{"compound": "CaIrZn", "space_group": "Imma", "method": "r²SCAN", "crystal density [g/cm³]": 9.241, "average distance from each atom to its closest neighbor [angstrom]": 2.759, "cell length a [angstrom]": 5.243, "b [angstrom]": 5.608, "c [angstrom]": 7.277, "⟨d_NN⟩ (Ir site, 6-fold coordination) [angstrom]": 2.698}
{"compound": "Sr2MgZn", "space_group": "P4mm", "method": "PET-OMAD-S (machine-learned potential)", "VRH shear modulus G [GPa]": 12.93, "modulus of elasticity (Hill average) [GPa]": 32.02, "elastic modulus C11 [GPa]": 38.74, "elastic modulus C12 [GPa]": 7.40, "elastic modulus C13 [GPa]": 14.61, "elastic modulus C33 [GPa]": 33.18}
{"compound": "copper zinc germanide CuZnGe", "space_group": "F4̄3m", "method": "GGA-PBEsol", "elastic modulus C44 [GPa]": 40.63, "intraband plasma frequency ω_p (isotropic average) [eV]": 8.142, "⟨ρλ⟩ (orientational average) [10⁻¹⁶ Ω m²]": 8.658, "Poisson's ratio ν_H in the Hill approximation": 0.362, "longitudinal sound speed in the polycrystalline material [km s⁻¹]": 4.380, "v_t (polycrystal) [km s⁻¹]": 2.035}
{"compound": "magnesium silver chloride MgAgCl₃", "space_group": "R3̄", "system": "+1.5% biaxial strain in the (0001) plane", "method": "r²SCAN+D3(BJ)-ATM", "strain energy [meV per atom]": 1.950, "average in-plane stress (tensile positive) [GPa]": 0.961}
{"compound": "CdCa₂IBr₅", "space_group": "Cm", "system": "-1.2% uniaxial strain along [010]", "method": "r²SCAN+D3(BJ)", "longest center-to-vertex distance in the Cd coordination polyhedron [angstrom]": 2.942, "strain averaged over the two transverse directions [%]": 0.326}
{"compound": "ruthenium platinum phosphide RuPtP", "space_group": "F4̄3m", "method": "SOGGA", "near-Fermi-level density of states (DOS, window half-width ≈ 0.2 eV) [states/eV per atom]": 0.331, "mean magnitude of the group velocity on the Fermi surface [10⁵ m/s]": 8.703, "VRH shear modulus G [GPa]": 104.2, "modulus of elasticity (Hill average) [GPa]": 277.4, "elastic modulus C11 [GPa]": 553.9, "elastic modulus C12 [GPa]": 133.9}
{"compound": "intermetallic MnIrCo₄", "space_group": "F4̄3m", "method": "HSE", "volume per atom [Å^3/atom]": 12}
{"compound": "rubidium iron selenide RbFeSe₂", "space_group": "C2/c", "system": "+1.6% biaxial strain in the (010) plane", "method": "GGA-PBEsol", "highest phonon frequency at q = 0 for the cell used in the calculation [cm-1]": 302.1, "max. atomic spin moment m_s [Bohr magnetons]": 2.803, "strain energy [meV per atom]": 2.403, "average in-plane stress (tensile positive) [GPa]": 0.840, "experiment": "unstrained RbFeSe2 (C2/c): ordered moment = 2.66 μB (for Fe, moment perpendicular to chain)"}
{"compound": "Sn₃TiTe₄S₄", "space_group": "P2/m", "method": "r²SCAN+rVV10", "incompressibility [GPa]": 29}
{"compound": "intermetallic TiMo₄", "space_group": "R3̄m", "method": "HSE", "calculated E_g [eV]": 0.0}
{"compound": "intermetallic BaAgSn", "space_group": "Imm2", "method": "r²SCAN+SOC", "near-Fermi-level density of states (DOS, window half-width ≈ 0.2 eV) [states/eV per atom]": 0.280}
{"compound": "intermetallic Au₂AgNiIn₂", "space_group": "C2", "system": "+1% biaxial strain in the (010) plane", "method": "PET-OMat-S (machine-learned potential)", "lowest optical phonon frequency at Γ (imaginary shown as negative) [cm-1]": 29.72}
{"compound": "full-Heusler AlFe₂Ta", "space_group": "Fm3̄m", "method": "PET-MAD-S 1.6+D3(BJ) (machine-learned potential)", "κ_l,avg (300 K) [W m⁻¹ K⁻¹]": 39.66, "average lattice thermal conductivity of the isotopically pure crystal at 300 K [W m⁻¹ K⁻¹]": 40.35}
{"compound": "GeSiC₂", "space_group": "R3m", "method": "PET-OMAD-S (machine-learned potential)", "formation energy [eV per atom]": 0.1}
{"compound": "VP₄ (vanadium tetraphosphide)", "space_group": "C2/c", "system": "-2.4% biaxial strain in the (100) plane, other dimensions held", "method": "MS1", "near-Fermi-level density of states (DOS, window half-width ≈ 0.2 eV) [states/eV per atom]": 0.425}
{"compound": "barium magnesium lead silicide BaMg₄Pb₂Si", "space_group": "P4/mmm", "method": "PET-MAD-S 1.6 (machine-learned potential)", "VRH shear modulus G [GPa]": 29.94, "modulus of elasticity (Hill average) [GPa]": 71.98, "elastic modulus C11 [GPa]": 86.02, "elastic modulus C12 [GPa]": 17.95, "elastic modulus C13 [GPa]": 20.75, "elastic modulus C33 [GPa]": 72.30}
{"compound": "YAgSe2", "space_group": "P-421m", "method": "PET-MAD-S 1.6 (machine-learned potential)", "elastic modulus C44 [GPa]": 27.85, "Poisson's ratio ν_H in the Hill approximation": 0.279, "longitudinal sound speed in the polycrystalline material [km s⁻¹]": 3.950, "v_t (polycrystal) [km s⁻¹]": 2.186, "Debye temperature from elastic constants [K]": 249.5}
{"compound": "HfPt4Se9Te", "space_group": "P3m1", "system": "+0.8% biaxial strain in the (0001) plane", "method": "rVV10", "near-Fermi-level density of states (DOS, window half-width ≈ 0.4 eV) [states/eV per atom]": 0.301, "strain energy [meV per atom]": 1.422, "average in-plane stress (tensile positive) [GPa]": 1.117}
{"compound": "V2ZnCu", "space_group": "P4mm", "method": "MS2", "remark": "doubtful: it includes the strain energy of another functional's geometry", "formation energy [eV per atom]": 0.1}
{"compound": "RuRhAl2", "space_group": "P4/mmm", "method": "rSCAN", "remark": "doubtful: it includes the strain energy of another functional's geometry", "formation energy [eV per atom]": -1.0}
{"compound": "intermetallic NbRu₂Mo₃", "space_group": "Amm2", "method": "LDA", "near-Fermi-level density of states (DOS, window half-width ≈ 0.2 eV) [states/eV per atom]": 0.840}
{"compound": "marcasite-type iron diselenide", "space_group": "Pnnm", "system": "at 2 GPa", "method": "GGA-PBEsol", "remark": "without LO-TO splitting", "ω_max(Γ) [cm-1]": 335}
{"compound": "strontium magnesium copper arsenide Sr₃Mg₂Cu₂As₄", "space_group": "P3̄m1", "method": "GGA-PBEsol", "remark": "without LO-TO splitting", "ω_max(Γ) [cm-1]": 289}
{"compound": "hafnium zirconium tin sulfide HfZrSnS₆", "space_group": "Cm", "method": "r²SCAN+rVV10+SOC", "formation energy [eV per atom]": -1.4}
{"compound": "Sc2TeS", "space_group": "R3m", "method": "PET-OMat-S (machine-learned potential)", "incompressibility [GPa]": 80}
{"compound": "half-Heusler SnPdHf", "system": "-1.2% biaxial strain in the (111) plane", "method": "HSE", "calculated E_g [eV]": 0.5}
{"compound": "intermetallic YbCo₂", "space_group": "Fd3̄m", "system": "+1% biaxial strain in the (001) plane", "method": "GGA-PBEsol", "crystal density [g/cm³]": 11.17, "average distance from each atom to its closest neighbor [angstrom]": 2.609, "minimum first-shell distance around Yb [angstrom]": 2.879, "longest center-to-vertex distance in the Yb coordination polyhedron [angstrom]": 3.040, "out-of-plane strain ε_⊥ for the (001) orientation [%]": -1.259}
{"compound": "magnesium lead tin telluride MgPb₂SnTe₄", "space_group": "C2/m", "system": "at 3 GPa", "method": "HSE", "volume per atom [Å^3/atom]": 30}
{"compound": "tantalum niobium hafnium carbide Ta₂Nb₃HfC₆", "space_group": "P3m1", "method": "HSE", "remark": "doubtful: it includes the strain energy of another functional's geometry", "formation energy [eV per atom]": -0.8}
{"compound": "LaCuOTe (lanthanum copper oxytelluride)", "space_group": "P4/nmm", "method": "HSE", "formation energy [eV per atom]": -2.1}
{"compound": "intermetallic CaSc₂In₃", "space_group": "P4/mmm", "method": "r²SCAN+SOC", "formation energy [eV per atom]": -0.5}
{"compound": "TiP2O6F2", "space_group": "P-3", "method": "SevenNet-l3i5+D3(BJ) (machine-learned potential)", "formation energy [eV per atom]": -2.6}